At the LDA level, a neutral vacancy on the Au sublattice (10-fold site) in Ca3Au8Sn3 (space group P-1) (28-atom cell, from the pure elements) (remark: doubtful: it includes the strain energy of another functional's geometry) shows a defect formation energy of 1.1 eV. According to r2SCAN+rVV10, a Co-on-Ta substitution in TaSi2 (space group P3112) (1 in 9) has a density of states within about 0.4 eV of the Fermi level of 0.300 states/eV per atom. At the r2SCAN level, CdZn3Se3Te (space group R3m) shows a bulk modulus of 57 GPa. According to r2SCAN, In5Ga2P4As3 (space group Cm) has a lattice constant a of 18.07 Å, a lattice constant b of 4.141 Å and a lattice constant c of 10.16 Å.